First-principles data

titanium nitride (TiN) (Fm3̄m), compressive loading in the [110] direction, uniaxial stress state by DFT-PBEsol => σ_true (compression positive) at compressive strain ε = 12% 72.2 GPa, σ_true (compression positive) at compressive strain ε = 14% 86.9 GPa, σ_true (compression positive) at compressive strain ε = 16% 100.6 GPa, σ_true (compression positive) at compressive strain ε = 18% 111.3 GPa
nickel monosilicide (NiSi) (Pnma), isostructural with MnP, b axis shortest and c longest, compressed in the [010] direction and otherwise free to deform by DFT-PBEsol (remark: not well converged with the k-mesh, so an early peak may not be real) => σ_true (compression positive) at compressive strain ε = 5% 2.59 GPa, σ_true (compression positive) at compressive strain ε = 6% 2.19 GPa